Q: What does DFT-r2SCAN give for β-Mo2NdRbO8?
A: The elastic tensor component C44 is 13.6 GPa, the elastic tensor component C55 is 31.8 GPa and the elastic tensor component C66 is 8.1 GPa.

Q: What does DFT-r2SCAN give for Al2Cs3F9 (space group #194)?
A: The elastic tensor component C11 is 48.3 GPa, the elastic tensor component C12 is 27.0 GPa, the elastic tensor component C13 is 13.8 GPa, the elastic tensor component C33 is 37.1 GPa and the elastic tensor component C44 is 12.4 GPa.

Task: estimate the DFT-r2SCAN result for laurionite-type lead hydroxyiodide.
Answer: elastic tensor component C44 10.5 GPa, elastic tensor component C55 10.5 GPa and elastic tensor component C66 9.7 GPa

Q: What does r2SCAN+U give for BaMnGaF7 (space group C2/c)?
A: The elastic tensor component C44 is 25.7 GPa, the elastic tensor component C55 is 28.0 GPa, the elastic tensor component C66 is 26.2 GPa, the elastic tensor component C15 is -6.9 GPa, the elastic tensor component C25 is -1.2 GPa and the elastic tensor component C35 is 4.3 GPa.

Q: What does DFT-r2SCAN give for V6FeRu (space group Cmmm)?
A: The elastic tensor component C11 is 338 GPa, the elastic tensor component C12 is 85.1 GPa, the elastic tensor component C13 is 77.7 GPa, the elastic tensor component C22 is 291 GPa, the elastic tensor component C23 is 162 GPa and the elastic tensor component C33 is 279 GPa.

Task: estimate the DFT-r2SCAN result for La4Mg5Co2 (space group P2/m).
Answer: elastic tensor component C44 14.9 GPa, elastic tensor component C55 8.8 GPa, elastic tensor component C66 8.8 GPa, elastic tensor component C15 3.3 GPa, elastic tensor component C25 0.9 GPa and elastic tensor component C35 1.0 GPa

Q: What does DFT-r2SCAN give for Al8Rh2Ti (space group #71)?
A: The elastic tensor component C44 is 89.1 GPa, the elastic tensor component C55 is 116 GPa and the elastic tensor component C66 is 95.8 GPa.

Q: What does DFT-r2SCAN give for IrInCu2O6 (space group #15)?
A: The elastic tensor component C11 is 168 GPa, the elastic tensor component C12 is 107 GPa, the elastic tensor component C13 is 113 GPa, the elastic tensor component C22 is 247 GPa, the elastic tensor component C23 is 135 GPa and the elastic tensor component C33 is 298 GPa.

Task: estimate the r2SCAN+rVV10 result for BaIn2Se2S2 (space group Cccm).
Answer: elastic tensor component C44 16.5 GPa, elastic tensor component C55 15.3 GPa and elastic tensor component C66 18.5 GPa

Q: What does DFT-r2SCAN give for Fe2ScYGe2C (space group #8)?
A: The elastic tensor component C46 is 2.3 GPa.

Task: estimate the r2SCAN+rVV10 result for C18H15AgN4O4 (space group #2).
Answer: elastic tensor component C11 39.5 GPa, elastic tensor component C12 18.9 GPa, elastic tensor component C13 11.1 GPa, elastic tensor component C22 19.3 GPa, elastic tensor component C23 8.5 GPa and elastic tensor component C33 24.4 GPa

Task: estimate the DFT-r2SCAN result for V2Ba2OSe2F2 (space group #139).
Answer: elastic tensor component C11 163 GPa, elastic tensor component C12 40.2 GPa, elastic tensor component C13 46.5 GPa, elastic tensor component C33 82.0 GPa, elastic tensor component C44 46.8 GPa and elastic tensor component C66 42.3 GPa

Q: What does DFT-r2SCAN give for ScAlCO (space group P63mc)?
A: The elastic tensor component C11 is 361 GPa, the elastic tensor component C12 is 83.4 GPa, the elastic tensor component C13 is 101 GPa, the elastic tensor component C33 is 375 GPa and the elastic tensor component C44 is 116 GPa.

Task: estimate the r2SCAN+rVV10 result for AlInZnTe3Se (space group #1).
Answer: elastic tensor component C44 26.1 GPa, elastic tensor component C55 26.1 GPa, elastic tensor component C66 32.4 GPa, elastic tensor component C14 0.1 GPa, elastic tensor component C15 3.6 GPa and elastic tensor component C16 -4.5 GPa

Q: What does r2SCAN+rVV10 give for Tl3BSe3 (space group #11)?
A: The elastic tensor component C44 is 6.9 GPa, the elastic tensor component C55 is 6.2 GPa, the elastic tensor component C66 is 9.0 GPa, the elastic tensor component C15 is 0.6 GPa, the elastic tensor component C25 is 2.0 GPa and the elastic tensor component C35 is -2.1 GPa.

Task: estimate the DFT-r2SCAN result for Zn2(HPO3)2·5H2O (space group #2).
Answer: elastic tensor component C45 2.6 GPa, elastic tensor component C46 0.1 GPa and elastic tensor component C56 0.4 GPa